crystal; space group; case; functional; remark; result
InGaZnO4 (amorphous, surface OH: 6.9 nm⁻²); -; "band of the bend of OH bonded to Ga and In (the higher in wavenumber of 2 such; one mode per cell) at the reacting site before the step O-H* + Si(OEt)4 → O-Si(OEt)3* + EtOH, 1.2 nm² per periodic cell"; PBEsol; "not checked against measurements; one small patch, and a learned potential made the glass"; per-cell infrared absorption intensity for light polarized normal to the surface 6.8 km/mol
F on O's site in amorphous In-Ga-Zn oxide (In:Ga:Zn = 1:4:1); -; -; r²SCAN; "a learned potential made the glass; not checked against measurements; a lower hop is often missed; one hop doesn't show how mobile it is"; σ over sites of the minimum single-hop migration barrier, F at q = +1 0.57 eV
CH3OH coadsorbed with EtCp on Ru(10-15) (EtCp preadsorbed at 1.8 nm⁻²); -; slab cell with a surface area of 1.69 nm²; rev-vdW-DF2; -; "net Bader charge of the adsorbate -0.03 e; change in surface work function after adsorption -0.16 eV; maximum harmonic vibrational wavenumber of the adsorbate 3175 cm⁻¹"
fivefold site on the (100) surface of ScF3; -; "ligand transfer F* + AlCl(CH3)2 → CH3* + AlFCl(CH3), which hands CH3 to a top Sc atom (originally bonded to 5 F; already with 2 CH3 in place of as many F), 1.62 nm² slab cell"; rev-vdW-DF2//r2SCAN+rVV10; not checked against measurements; adsorption energy E_ads prior to reaction, with negative values for exothermic adsorption -2.04 eV
niobium disilicide (NbSi2); P6222; B at a vacancy trap on the Si sublattice; r²SCAN; not checked against measurements; "log10 of the vacancy-to-host-atom ratio at which half of the boron is trapped at 100 °C -24.8; log10 of the vacancy-to-host-atom ratio at which half of the boron is trapped at 400 °C -14.4; log10 of the vacancy-to-host-atom ratio at which half of the boron is trapped at 800 °C -9.6"
initially bare rutile GeO2(110), after adsorbing 0.9 HBr per nm²; -; 1.07 nm² cell; r2SCAN+rVV10; sensitive to the slab's thickness; "mean net atomic charge (Bader) before modification, surface Ge that gains 1 added Br neighbors 2.52 e; ⟨q_Bader⟩ after modification, surface Ge coordinated by 1 added Br 2.40 e; mean Ge–O back-bond length before modification, for back bonds that stay intact, surface Ge bonded to 1 of the added Br 1.852 Å; ⟨d(Ge–O)⟩ of the intact back bonds after modification for surface Ge bonded to 1 of the added Br atoms 1.920 Å"
bixbyite In2O3; Ia-3; C on O's site next to Ti on In's site, charge +2, C1 symmetry; r²SCAN; -; "d(C–O) at the defect 1.385 Å; total magnetic moment (spin contribution) 1 Bohr magnetons"
monolayer MoS2, with one top S in 16 missing; -; reaction ZnEt2 → ZnEt* + Et* (dissociative adsorption), 1.40 nm² cell; HSE06-D3(BJ)//r2SCAN+rVV10; "r2SCAN+rVV10 missed its lab check on barriers; a structure isn't fully relaxed"; reverse barrier 0.07 eV